Computed values

Crystal & Case & Method & Remark & H–O separation at the saddle point for the bond that forms [Å] & O–Si separation at the saddle point for the bond that forms [Å] & dTS(O–H) of the bond cleaved in the reaction [Å] & dTS(O–Si) of the bond cleaved in the reaction [Å] & TS imaginary frequency (lower bound) [cm-1] & Zero-point vibrational energy correction to the reaction barrier [eV] \\
\hline
SiOCH model surface of methylated a-SiO2 (2.8 Si-CH3/nm², 1.4 OH/nm²) & reaction C8H18O3P* + H* → OctPO3H2 at a full inhibitor layer of octylphosphonic acid (bound by OctPO3H2 + OH* → PC8H18O3* + H2O; 0.7 per nm²), 1.45 nm² supercell & r2SCAN+rVV10 & crowded by its periodic images; one patch of a glass that a learned potential made; the saddle may be that of another motion; the slab may have a lower form & 3.28 & 3.80 & 0.97 & 1.90 & 56 & -0.02 \\